Simulation summary

With r2SCAN, we obtain for CuPN<sub>2</sub> (I-42d, No. 122) (-1.6% (110) biaxial strain) a static dielectric constant of 10.2.
With r2SCAN, we obtain for CsHTe (P2<sub>1</sub>/m, No. 11) a static dielectric constant of 5.6.
Calculations on GaRbGeBrCl<sub>5</sub> (P1, No. 1) with PBEsol yield a static dielectric constant of 13.6.
Calculations on InNaCs<sub>2</sub>H<sub>6</sub> (Fm-3m, No. 225) with r2SCAN+D3(BJ) yield a static dielectric constant of 9.4.
With PBEsol, we obtain for InAsO<sub>3</sub> (R3m, No. 160) a static dielectric constant of 7.7.
Calculations on half-Heusler IrNbGe with PBEsol (remark: doubtful) yield a static dielectric constant of 30.3.
Calculations on Au2Al2S3Se (C2) with r2SCAN yield a static dielectric constant of 10.2.
Calculations on Zn<sub>3</sub>MgS<sub>3</sub>Te (Pmn2<sub>1</sub>, No. 31) with r2SCAN+D4 yield a static dielectric constant of 8.5.